Calculated properties

FeIr₂ [C2/m] was studied in r2SCAN, where its relative change in magnetic moment per unit volumetric strain, (dM/M)/(dV/V) equals 0.91 and its B equals 279 GPa. Within r2SCAN, SrZnAl₃ [I-4m2] is found to have a size of the Zn NMR quadrupolar coupling C_Q of 10.5 MHz and a highest-frequency Zn NQR line of 3.16 MHz. Within r2SCAN, VCrFe₆ [Pm-3] is found to have a NN Fe–Fe separation of 2.30 Å, a shortest Cr–Fe distance of 2.57 Å and a shortest V–Fe distance of 2.58 Å. Within HSE06, Tl3WO7 [Cmcm] is found to have a calculated bandgap energy of 0.00 eV.